Formula, Functional, Valence offset (film less substrate) [eV], Conduction offset (film less substrate) [eV], measured
ScPtSb (110) on KBr (100), r2SCAN+rVV10 with HSE06 band edges, 4.24, -0.495, -
GaP (100) on RuS₂ (100), r2SCAN+rVV10 with HSE06 band edges, 0.669, 1.13, -
SrCaSi (001) on MgV₂O₆ (001), r2SCAN+rVV10 with HSE06 band edges, 3.02, -0.116, -
cubic GeTe (100) on cubic HfO₂ (111), r2SCAN+rVV10 with HSE06 band edges, 4.08, -1.07, -
Nb₂O₅ (001) on Te₃SeO₈ (001), r2SCAN+rVV10 with HSE06 band edges, -0.512, -0.322, -
R-3c LaAlO3(0001) on R-3m CsICl2(01-12), r2SCAN+rVV10 with HSE06 band edges, -0.289, 1.75, -
MoSe₂ (0001) on WSe₂ (0001), r2SCAN+rVV10 with HSE06 band edges, -0.168, -0.182, "the interface of WSe2 with MoSe2: valence band offset 300 meV (WSe2's edge is the higher, monolayer heterobilayer, valence band edge at K, sub-micrometer ARPES)"
Pm-3m Ca3BiN(100) on P63/mmc BaNiO3(11-20), r2SCAN+rVV10 with HSE06 band edges, 3.07, 0.577, -